Computed values

Formula, Symmetry, System, Theory, Remark, Result
Ru2B3, P63/mmc, "Os substituting for Ru, 1 in 16", hybrid DFT (HSE06), -, density of electronic states g(E) within roughly 0.4 eV on either side of the Fermi level 0.148 states/eV per atom
tetragonal BeCN2, "I-42d, tetragonal", -, hybrid DFT (HSE06), -, theoretical largest gap near EF 5.829 eV; theoretical energy separation between the highest filled and lowest empty states 5.829 eV
tetragonal CrTi4Zr2N7, "I4/mmm, tetragonal", -, optB88-vdW, not the ground state, density of electronic states g(E) within roughly 0.4 eV on either side of the Fermi level 0.421 states/eV per atom; near-EF spin polarization -2.53 %; largest atomic spin magnetic moment 2.252 Bohr magnetons
tetragonal Ga2TiZr2(101), "P4/mbm, tetragonal", 11.6 Å thick, DFT (PBEsol), -, electron work function 3.76 eV
cubic Sc6Si2C(111), "Fm-3m, cubic", 5.0 Å thick, hybrid DFT (HSE06), -, electron work function 3.90 eV
cubic PdRuV6, "Pm-3, cubic", "neutral vacant ruthenium site, pure-element reservoirs, 32-atom supercell", DFT (PBEsol), -, energy of formation 4.44 eV
tetragonal Cu6MgSi2, "P4/mmm, tetragonal", -, DFT (r2SCAN), -, density of electronic states g(E) within roughly 0.4 eV on either side of the Fermi level 0.274 states/eV per atom
trigonal In2Te(0001), "P-3m1, trigonal", 11.0 Å thick, DFT (LDA), -, specific surface energy 0.52 J/m²